| Crystal | System | Theory | Remark | Result |
|---|---|---|---|---|
| reaction Cu(acac)2(g) + 4 Al(CH3)3(g) → CuAl2(s) + 2 Al(acac)(CH3)2(g) + 8/3 CH3CCH(g) + 20/3 H2(g) | acac: acetylacetonate | RPBE//rev-vdW-DF2 | this method missed its lab check, putting depositions too far uphill | electronic energy of reaction 2.53 eV; Gibbs free energy of reaction at 200 °C and 1 bar partial pressure of each gas -1.46 eV; Gibbs free energy of reaction at 300 °C and 1 bar partial pressure of each gas -2.07 eV; Gibbs free energy of reaction at 400 °C and 1 bar partial pressure of each gas -2.69 eV |
| Al substituting for Co at the coincidence interface of Si-terminated CoSi2(111) with Ti(0001) | 1 solute per 0.86 nm², 7:12 surface unit cell match, twist angle 10.9°, Ti strain -2.2% and -2.2% | r2SCAN | this method missed its lab check; an idealized interface, with no sites tried inside the Ti; the partner has distorted; the fracture surfaces are metastable; the host has moments that may be an artifact; the interface was relaxed in a higher electronic state; the conductor would break within itself first | effect of solute on work of separation, per solute atom, Rice-Wang (positive = cohesion-enhancing, negative = embrittling), CoSi2-side fracture surface carrying the solute -1.32 eV; change in work of separation per unit area, solute on the CoSi2 fracture surface -0.25 J m-2 |
| gas-phase dissociative ionization e⁻ + TiF4(py) → TiF3(py) + F⁺ + 2 e⁻ | py: pyridine | r2SCAN-D4//ωB97X-D3(BJ) | not checked against measurements | thermochemical onset at 0 K 23.15 eV |
| tetragonal (P42/nmc) ZrO2 with Gd on 12.5% of the cation sites and compensating vacancies on 3.12% of the O sites | stress-free, one quasi-random Zr28Gd4O62 cell | PBEsol | not checked against measurements; 4f levels left out | calculated band gap (counting any defect levels) 3.9 eV |
| Rh(111) with 0.25 ML of adsorbed C | - | PBEsol | the added element's arrangement is assumed | Ed − EF (outermost-layer Rh atoms) -1.94 eV |
| gas-phase reaction ZrBr4 → ZrBr3 + Br | - | a collision-limit estimate on ωB97M(2)//PBE0-D3(BJ) | not checked against measurements | log10 k∞ (s⁻¹), upper bound, 200 °C -27.4; log10 k∞ (s⁻¹), upper bound, 300 °C -19.5; log10 k∞ (s⁻¹), upper bound, 400 °C -14.0 |
| α-cristobalite SiO2(101) at a single-silanol coverage of 4.9 groups/nm² | etch step (*O)SnF3 + HF(g) + H2O(g) → *OH + H2O(g) + SnF4(g) (HF breaking the last Sn-O back bond, with H2O as the proton's relay; once the site has reacted with 2 HF; Sn in place of the reacting Si atom; the site also has a dative bond to *OH), supercell cross-section 1.63 nm² | HSE06-D3(BJ)//r2SCAN+rVV10 with a ωB97M-V cluster correction | r2SCAN+rVV10 missed its lab check on barriers; a barrierless path may exist; a higher saddle may lie on the way; a lower adsorbed state, with the proton already passed, may exist; a proton is already shared or passed in the adsorbed state; the saddle covers only a later part of the step | E_act (adsorbed reactants → TS) 1.04 eV |
| bare tungsten(110) | reaction HfCp(NMe2)3 → C11H22HfN3* + H* (by C-H scission; HfCp(NMe2)3 = (cyclopentadienyl)tris(dimethylamido)hafnium) at a full inhibitor layer of ethanethiol (bound by EtSH → C2H5S* + ½ H2; 6.1 per nm²), less one molecule per cell,, simulation cell cross-section 1.48 nm² | rev-vdW-DF2//r2SCAN+rVV10 | not checked against measurements | transition-state energy relative to the separated reactants 0.55 eV; surface reaction barrier starting from the adsorbed state 0.89 eV; change in transition-state energy on inhibition, inhibited minus uninhibited, most favourable site on each surface 3.22 eV |
| surface reaction CHCHCCHCH(ads) + O(ads) → CHCHCCHC(ads) + OH(ads) on Ni(111) | - | r2SCAN+rVV10//rev-vdW-DF2 | the same calculation in rev-vdW-DF2 missed its lab check | barrier height from the separately adsorbed reactants 1.47 eV |
| amorphous Ga-Zn-O with Ga:Zn = 1:2 | 24 Ga atoms, defect-free, melt-quenched sample 1 | r2SCAN | not checked against measurements; a learned potential made the glass | mean Ga 1s core-level binding-energy shift in the initial-state approximation for the 21 sites bonded to 4 O, with respect to the mean of all Ga sites 0.00 eV; mean Ga 1s core-level binding-energy shift in the initial-state approximation for the 3 sites bonded to 5 O, with respect to the mean of all Ga sites 0.01 eV |
| free pair of neutral argon and germanium atoms | zero of energy at infinitely separated atoms, lowest electronic state obtained | scalar-relativistic LDA | not checked against measurements | two-body interaction energy at 0.2 Å separation 10711.7 eV; two-body interaction energy at 0.25 Å separation 6566.4 eV; two-body interaction energy at 0.3 Å separation 4238.0 eV; two-body interaction energy at 0.35 Å separation 2880.8 eV; two-body interaction energy at 0.4 Å separation 2052.4 eV; two-body interaction energy at 0.45 Å separation 1512.2 eV |
| a-Si2N2O with mixed termination (1.7 NH2 + 3.4 OH + 3.4 NH per nm²) | reaction Ge2H6 → Ge2H5* + H* (with the H going to the surface's N or O, opening one of the surface's Si-N bonds), cell footprint 1.18 nm², gas pressure set to 10 Pa | transition-state theory on ωB97M-V//r2SCAN+rVV10 | r2SCAN+rVV10 missed its lab check on sticking probabilities; an unconfirmed saddle; its edge-sharing tetrahedra may be unusually reactive; one patch of a glass that a learned potential made; the saddle may be that of another motion; the slab has a lower form; with estimated vibrations | Arrhenius activation energy for reaction from the adsorbed state (250 °C) 1.69 eV; log10 of the first-order rate constant for reaction of the adsorbed species, in s⁻¹, at 250 °C -5.1; log10(k_rev/s⁻¹) at 250 °C 1.8; log10 of the forward turnover frequency in s⁻¹ at 250 °C, neglecting the reverse reaction -12.5 |